Calculated properties

[LAK on r2SCAN+rVV10 geometries] 2H-stacked MoS₂ (P63/mmc) in which rhenium substitutes for 4.17% of the molybdenum atoms (impurity density 7.7×10²⁰ cm⁻³), bulk layered structure, periodically repeated neutral impurities, r2SCAN+rVV10 lattice of the pure host, spin-orbit coupling not included (remark: not checked against measurements): band velocity relative to the undoped band's (corrected for the array's band folding, at the Fermi surface) = 1.01, spectral weight kept by the unfolded band (at the Fermi surface) = 90 %, share of the band on Re (at the Fermi surface) = 3.0 %, share of the band on the replaced atom before doping (at the Fermi surface) = 2.9 %
[TASK on r2SCAN geometries] F-43m CdTe host with chlorine incorporated at 6.25% of the tellurium lattice positions (9.0×10²⁰ cm⁻³), ordered neutral dopants, r2SCAN+rVV10 lattice parameters of the pristine host, spin-orbit coupling neglected (remark: not checked against measurements; the mass is rough, as the band is strongly mixed): band velocity relative to the undoped band's (corrected for the array's band folding, at the Fermi surface) = 0.98
[TASK on r2SCAN geometries] In₂O₃ (cubic, Ia-3) with a substitutional Sb content of 4.8×10²⁰/cm³ (1.56% of In lattice sites), neutral dopants periodically arranged on sites with 6-fold oxygen coordination, undoped lattice constants from r2SCAN, SOC omitted (remark: not checked against measurements): band velocity relative to the undoped band's (corrected for the array's band folding, at the Fermi surface) = 1.04, spectral weight kept by the unfolded band (at the Fermi surface) = 89 %, share of the band on Sb (at the Fermi surface) = 3.7 %, share of the band on the replaced atom before doping (at the Fermi surface) = 0.9 %
[TASK on r2SCAN geometries] heavily arsenic-doped SnO₂ (P42/mnm) with 2.08% tin-site substitution (5.7×10²⁰ cm⁻³), non-SOC calculation, ordered array of neutral impurities, host at its undoped r2SCAN lattice constants (remark: not checked against measurements): band velocity relative to the undoped band's (corrected for the array's band folding, at the Fermi surface) = 0.93, spectral weight kept by the unfolded band (at the Fermi surface) = 75 %, share of the band on As (at the Fermi surface) = 10 %, share of the band on the replaced atom before doping (at the Fermi surface) = 1.2 %
[DFT-r2SCAN] Ge-substituted InGaZnO₄ (R3m, 11.1% of the Zn sublattice, 1.4×10²¹ cm⁻³), crystalline, Ga and Zn in distinct layers, ordered neutral dopants, lattice constants fixed at pristine r2SCAN values, dopant site symmetry m, SOC neglected (remark: not checked against measurements): band velocity relative to the undoped band's (corrected for the array's band folding, at the Fermi surface) = 1.05, spectral weight kept by the unfolded band (at the Fermi surface) = 93 %, share of the band on Ge (at the Fermi surface) = 2.8 %, share of the band on the replaced atom before doping (at the Fermi surface) = 1.1 %
[LAK on r2SCAN+rVV10 geometries] γ-InSe (R3m) doped with Cl on 2% of the Se sites (3.4×10²⁰ cm⁻³), bulk layered crystal, neutral periodic doping, site neighboring 3 In on the upper (+z) half of its layer, lattice not relaxed after doping (undoped r2SCAN+rVV10), without SOC (remark: not checked against measurements): band velocity relative to the undoped band's (corrected for the array's band folding, at the Fermi surface) = 0.93, spectral weight kept by the unfolded band (at the Fermi surface) = 76 %, share of the band on Cl (at the Fermi surface) = 4.4 %, share of the band on the replaced atom before doping (at the Fermi surface) = 0.7 %
[LAK on r2SCAN+rVV10 geometries] γ-InSe (R3m) doped with Cl on 3.12% of the Se sites (5.3×10²⁰ cm⁻³), bulk layered crystal, neutral periodic doping, site neighboring 3 In on the upper (+z) half of its layer, lattice not relaxed after doping (undoped r2SCAN+rVV10), without SOC (remark: not checked against measurements): band velocity relative to the undoped band's (corrected for the array's band folding, at the Fermi surface) = 0.94, spectral weight kept by the unfolded band (at the Fermi surface) = 95 %, share of the band on Cl (at the Fermi surface) = 2.2 %, share of the band on the replaced atom before doping (at the Fermi surface) = 1.2 %
[LAK on r2SCAN+rVV10 geometries] 2H-stacked WS₂ (P63/mmc) in which chlorine substitutes for 1% of the sulfur atoms (impurity density 3.7×10²⁰ cm⁻³), bulk layered material, dopants in the neutral charge state, periodically repeated, pristine-host r2SCAN+rVV10 cell, Cs (m) point symmetry at the dopant site, without SOC (remark: not checked against measurements; another form is close in energy, and other methods may prefer it): band velocity relative to the undoped band's (corrected for the array's band folding, conduction band, at the level that one electron per dopant would reach) = 0.96, spectral weight kept by the unfolded band (conduction band, at the level that one electron per dopant would reach) = 85 %, share of the band on Cl (conduction band, at the level that one electron per dopant would reach) = 1.4 %, share of the band on the replaced atom before doping (conduction band, at the level that one electron per dopant would reach) = 0.3 %
[TASK on r2SCAN geometries] Si₃Ge:Bi (P-4m2, [Bi] = 1.9×10²⁰ cm⁻³, 1.56% of Ge sites), long-range-ordered alloy, regularly spaced neutral dopants, constrained to the pristine r2SCAN cell, no SO coupling (remark: not checked against measurements): band velocity relative to the undoped band's (corrected for the array's band folding, at the Fermi surface) = 1, spectral weight kept by the unfolded band (at the Fermi surface) = 72 %, share of the band on Bi (at the Fermi surface) = 6.2 %, share of the band on the replaced atom before doping (at the Fermi surface) = 0.6 %
[DFT-r2SCAN] InAlP2 (P-4m2) with Si on 6.25% of the In sites (6.8×10²⁰ cm⁻³), ordered alloy, periodic array of neutral dopants, at the undoped r2SCAN lattice, no spin-orbit coupling (remark: not checked against measurements): band velocity relative to the undoped band's (corrected for the array's band folding, at the Fermi surface) = 0.96, spectral weight kept by the unfolded band (at the Fermi surface) = 81 %, share of the band on Si (at the Fermi surface) = 7.6 %, share of the band on the replaced atom before doping (at the Fermi surface) = 2.8 %
[DFT-r2SCAN] F-43m InAs host with zirconium incorporated at 3.12% of the indium lattice positions (5.6×10²⁰ cm⁻³), periodic array of neutral dopants, at the undoped r2SCAN+rVV10 lattice, site symmetry 222, no spin-orbit coupling (remark: not checked against measurements; another form is close in energy, and other methods may prefer it; dopant states pin the Fermi level, so the carrier count is an estimate): band velocity relative to the undoped band's (corrected for the array's band folding, conduction band, at the level that one electron per dopant would reach) = 0.85, spectral weight kept by the unfolded band (conduction band, at the level that one electron per dopant would reach) = 78 %, share of the band on Zr (conduction band, at the level that one electron per dopant would reach) = 5.4 %, share of the band on the replaced atom before doping (conduction band, at the level that one electron per dopant would reach) = 2.0 %
[DFT-r2SCAN] α-Ga₂O₃ (R-3c) doped with Si on 3.12% of the Ga sites (1.3×10²¹ cm⁻³), non-SOC calculation, ordered array of neutral impurities, host at its undoped r2SCAN lattice constants (remark: not checked against measurements): band velocity relative to the undoped band's (corrected for the array's band folding, at the Fermi surface) = 0.99, spectral weight kept by the unfolded band (at the Fermi surface) = 99 %, share of the band on Si (at the Fermi surface) = 0.8 %, share of the band on the replaced atom before doping (at the Fermi surface) = 1.6 %